First-principles data

Task: estimate the r²SCAN+rVV10 result for Bi2Sr2O4Te (I41/amd).
Answer: total magnetic moment per atom 0.00 μ_B/atom

Q: What does r2SCAN meta-GGA give for popovite (Cu5O10As2)?
A: The total magnetic moment per atom is 0.00 μ_B/atom.

Task: estimate the r²SCAN+U result for Li7Mn2Sn4O14 (C2).
Answer: total magnetic moment per atom 0.00 μ_B/atom

Task: estimate the r²SCAN+rVV10 result for ReRb2I6 (I4/m).
Answer: total magnetic moment per atom 0.00 μ_B/atom

Task: estimate the DFT (PBE) result for PtMgLa2Ge2 (P3m1).
Answer: total magnetic moment per atom 0.00 μ_B/atom

Q: What does r²SCANh give for Rb2HgGeO4 (I-4)?
A: The total magnetic moment per atom is 0.00 μ_B/atom.

Q: What does DFT (PBE) give for Ni2VMgSb2 (I-42d)?
A: The total magnetic moment per atom is 0.00 μ_B/atom.

Task: estimate the r2SCAN meta-GGA result for CoCaO3 (Fdd2).
Answer: total magnetic moment per atom 0.00 μ_B/atom

Task: estimate the r²SCAN+D4 result for P4O6S4 (I-4c2).
Answer: total magnetic moment per atom 0.00 μ_B/atom

Task: estimate the r2SCAN meta-GGA result for SnNa2S3 (Cc).
Answer: total magnetic moment per atom 0.00 μ_B/atom

Task: estimate the r2SCAN meta-GGA result for Ca2NbWO6 (P21/c).
Answer: total magnetic moment per atom 0.00 μ_B/atom

Task: estimate the r2SCAN meta-GGA result for Ir2NiW (Cmcm).
Answer: total magnetic moment per atom 0.19 μ_B/atom

Task: estimate the r2SCAN meta-GGA result for InAuCa (P-62m).
Answer: total magnetic moment per atom 0.00 μ_B/atom

Task: estimate the r2SCAN meta-GGA result for Tl3AsO4 (I-43m).
Answer: total magnetic moment per atom 0.00 μ_B/atom

Q: What does r2SCAN meta-GGA give for Ga3Zr3Hf2Li (P63/mcm)?
A: The total magnetic moment per atom is 0.00 μ_B/atom.

Task: estimate the DFT (PBE) result for La4O4SeS (C2/c).
Answer: total magnetic moment per atom 0.00 μ_B/atom

Q: What does r2SCAN meta-GGA give for Sr2KSbI2 (P-3m1)?
A: The total magnetic moment per atom is 0.00 μ_B/atom.

Task: estimate the r²SCAN+rVV10 result for K2S2O7 (C2).
Answer: total magnetic moment per atom 0.00 μ_B/atom

Q: What does r2SCAN meta-GGA give for Fe6N5 (R-3m)?
A: The total magnetic moment per atom is 0.00 μ_B/atom.

Q: What does r2SCAN meta-GGA give for CrGdC2 (P63/mmc)?
A: The total magnetic moment per atom is 0.00 μ_B/atom.

Task: estimate the r2SCAN meta-GGA result for D03 Mg3Nd (remark: 4f moments left out).
Answer: total magnetic moment per atom 0.00 μ_B/atom

Q: What does r²SCAN+rVV10 give for CrLi5I8 (Cmmm) (remark: the magnetic order is undecided)?
A: The total magnetic moment per atom is 0.21 μ_B/atom.

Task: estimate the HSE06 hybrid DFT result for Lu2TeO6 (P42/mnm).
Answer: total magnetic moment per atom 0.00 μ_B/atom

Task: estimate the HSE06 hybrid DFT result for ZrTh2O6 (Cm).
Answer: total magnetic moment per atom 0.00 μ_B/atom

Task: estimate the r2SCAN meta-GGA result for Fe4Li7S8 (Cm).
Answer: total magnetic moment per atom 0.05 μ_B/atom

Q: What does r²SCAN+U give for HeFeF3 (Pm-3m)?
A: The total magnetic moment per atom is 0.00 μ_B/atom.

Task: estimate the r2SCAN meta-GGA result for RuPb2H6 (Fm-3m).
Answer: total magnetic moment per atom 0.00 μ_B/atom

Task: estimate the HSE06+D3 result for YOCl (R-3m).
Answer: total magnetic moment per atom 0.00 μ_B/atom

Q: What does r2SCAN meta-GGA give for Ag2BaGe2 (I4/mmm)?
A: The total magnetic moment per atom is 0.00 μ_B/atom.

Q: What does r2SCAN meta-GGA give for Co3S8 (R-3)?
A: The total magnetic moment per atom is 0.09 μ_B/atom.

Q: What does r2SCAN meta-GGA give for PbMoTi2 (P42/mmc)?
A: The total magnetic moment per atom is 0.44 μ_B/atom.

Task: estimate the HSE06 hybrid DFT result for Mg2Rb2O3 (I213).
Answer: total magnetic moment per atom 0.00 μ_B/atom